Computed values

bixbyite In2O3 (Ia-3), Zr on In's site next to a vacancy of In, charge -1, spin 1/2, on the In site with 6 O at a mean 2.18 Å and the In site with 6 O at a mean 2.19 Å, about C1 symmetry, nucleus: Zr with 6 O at 1.97 to 2.26 Å, part of the defect, 5.37 Å from the atom with the most spin by r2SCAN on HSE06 geometries (remark: this charge is never the stable one; the isotropic part is numerically unsure by about 3 MHz; the isotropic part lacks core polarization; in a test radical the isotropic part was over 25% off the all-electron value) -> isotropic ⁹¹Zr hyperfine coupling a 0.04 MHz
diamond-cubic Ge (Fd-3m), As on Ge's site next to C on Ge's site, at the measured lattice, charge -1, C3v symmetry, local vibrational mode: the only one, 2-fold degenerate by r²SCAN (remark: the cell may be too small; may depend on the cell's size and k-points) -> isotope shift of the harmonic wavenumber (¹³C in place of ¹²C at the defect's C) -24.3 cm-1
the reaction HCO* → CH* + O* on Sc/Si-terminated ScSi(010) (axes c < a < b) by harmonic transition-state theory on optB88-vdW//rev-vdW-DF2 (remark: the same calculation in rev-vdW-DF2 missed its lab check on barriers) -> log10 of the forward rate constant in s⁻¹ (200 °C) 6.5, log10 of the forward rate constant in s⁻¹ (300 °C) 7.7, log10 of the forward rate constant in s⁻¹ (400 °C) 8.6, log10 of the backward rate constant in s⁻¹ (300 °C, per site at unit coverages) -1.6
zinc-blende GaAs (F-43m), Au on Ga's site, charge +1, spin 3/2, about C3v symmetry, nucleus: As with 4 Ga at 2.45 to 2.46 Å, 6.21 Å from the atom with the most spin, mean of 3 alike by r2SCAN on HSE06 geometries (remark: the ground state is unsure) -> net spin on the atom (in its Voronoi cell) 0.036 electrons
T-phase (P42/nmc) Hf$_{0.5}$Zr$_{0.5}$O$_2$ (112) film with 8 layers of metal ions and vacuum on both sides, indexed on a 3.6 × 3.6 × 5.2 Å cell, Hf and Zr in alternate planes, at -1.5% biaxial strain, bare by LDA on r2SCAN+rVV10 geometries (remark: not checked against measurements) -> magnitude of the difference between its faces' vacuum levels 0.00 eV
HfS$_2$ (P-3m1) with 5.56% of the S sites occupied by N (1.7×10²¹ cm⁻³), bulk layered crystal, periodic array of neutral dopants, at the undoped r2SCAN+rVV10 lattice, no spin-orbit coupling by LAK on r2SCAN+rVV10 geometries (remark: not checked against measurements) -> dopant scattering potential for holes (rms matrix element times cell volume, between states 0.76 Å⁻¹ apart and 0.24 eV from the band edge) 25 eV Å³
Ga-doped ZnSe (F-43m, 6.9×10²⁰ cm⁻³, 3.12% of Zn sites substituted), periodic array of neutral dopants, at the undoped r2SCAN lattice, no spin-orbit coupling by r²SCAN (remark: not checked against measurements; its carriers are neither clearly free nor bound) -> shift of the valence band edge on doping (aligned at the host's cores) -0.021 eV, spectral weight kept by the valence band edge 99 %, share of the valence band edge on Ga 0.2 %, spin splitting of the valence band edge (minority minus majority) 0.009 eV
α-cristobalite SiO2(101) with 4.9 single silanols per nm², O atom (in C4H10AlO3; bonded to H and O; donating an H bond to O) of the adsorbed product of the step O-AlEt2* + O3 → O-AlEt(CH2CH2-OOOH)* (earlier: AlEt3 monomer binds at O-H and loses Et as C2H6), coverage 0.61 per nm² by r2SCAN ΔSCF on r2SCAN+rVV10 geometries (remark: not checked against measurements; the product may have lower forms; less sure, as electrons probably drifted into a level that the hole pulls down) -> core-level O 1s binding-energy shift (relative to O bonded to O in gaseous O3) -2.81 eV, final-state (screening) part of the O 1s shift (relative to O bonded to O in gaseous O3) -1.48 eV